## Co4CdIn3 (No. 123), on the lattice of Co4ZnIn3
DFT-PBEsol results
bulk modulus B_0: 194 GPa

## Ca2Ni2O5 (P4/mmm), +3.6% biaxial strain in the (110) plane
SG4 results
mean density of states in a window of roughly ±0.2 eV centred on E_F: 0.582 states/eV per atom
E(ε) − E(0): 22.00 meV atom⁻¹
average in-plane stress (σ_xx + σ_yy)/2 (tensile > 0): 8.796 GPa